First-principles data

* Cs2AgPdCl5 (P4/mmm): r2SCAN+rVV10 net magnetic moment μ 0.0 μB/atom
* Hg$_{2}$Co$_{3}$O$_{7}$ (Cm): DFT (r2SCAN) net magnetic moment μ 0.1 μB/atom
* NbVF6 (R-3): r2SCAN+rVV10 net magnetic moment μ 0.5 μB/atom
* U$_{2}$TiO$_{6}$ (Ccce): DFT (r2SCAN) (remark: the magnetic order is undecided) net magnetic moment μ 0.4 μB/atom
* Mg$_{9}$Tl$_{2}$Pb$_{2}$ (P4/mmm): DFT (r2SCAN) net magnetic moment μ 0.0 μB/atom
* AgHgBr3 (Cc): r2SCAN+rVV10 net magnetic moment μ 0.0 μB/atom
* AuCu3-type UIn$_{3}$: DFT (r2SCAN) net magnetic moment μ 0.0 μB/atom
* CsNiAs (Pnma): DFT (r2SCAN) net magnetic moment μ 0.0 μB/atom
* YNi$_{2}$B$_{2}$ (C2/c): DFT-PBE net magnetic moment μ 0.0 μB/atom
* RbNa$_{2}$Zn$_{3}$As$_{3}$ (P4/nmm): DFT (r2SCAN) net magnetic moment μ 0.0 μB/atom
* RbFe$_{2}$F$_{6}$ (I4$_{1}$): DFT (r2SCAN) net magnetic moment μ 0.0 μB/atom
* CsCaNi$_{4}$As$_{4}$ (P4/mmm): DFT (r2SCAN) net magnetic moment μ 0.0 μB/atom
* K2NiF4 (I4/mmm): r2SCAN+rVV10 net magnetic moment μ 0.0 μB/atom
* tetragonal copper(I) sulfide: DFT (r2SCAN) net magnetic moment μ 0.0 μB/atom
* AlBO$_{2}$F$_{2}$ (Pnma): PBE0 net magnetic moment μ 0.0 μB/atom
* EuYBrF$_{4}$ (P4/nmm): DFT (r2SCAN) (remark: the magnetic order is undecided) net magnetic moment μ 1.0 μB/atom
* Cs$_{2}$FeAuCl$_{6}$ (I4/mmm): r2SCAN+rVV10 net magnetic moment μ 0.0 μB/atom
* rhodium vanadate (Cmcm): r2SCAN+U net magnetic moment μ 0.0 μB/atom
* Zr$_{4}$VGaSb$_{2}$ (I4/mcm): DFT-PBE net magnetic moment μ 0.0 μB/atom
* Ca$_{2}$SnTe$_{2}$I$_{2}$ (R$\bar{3}$m): DFT-PBE net magnetic moment μ 0.0 μB/atom
* Hf$_{6}$CoSn$_{2}$ (P$\bar{6}$2m): DFT (r2SCAN) net magnetic moment μ 0.0 μB/atom
* TiFeCo$_{4}$Sn$_{2}$ (P4/mmm): DFT (r2SCAN) (remark: the magnetic order is undecided) net magnetic moment μ 1.0 μB/atom
* Cu$_{2}$Ni$_{6}$O$_{7}$(OH)$_{2}$ (C2/m): r2SCAN+rVV10 net magnetic moment μ 0.0 μB/atom
* RaFeO$_{3}$ (R$\bar{3}$m): r2SCAN+U net magnetic moment μ 0.5 μB/atom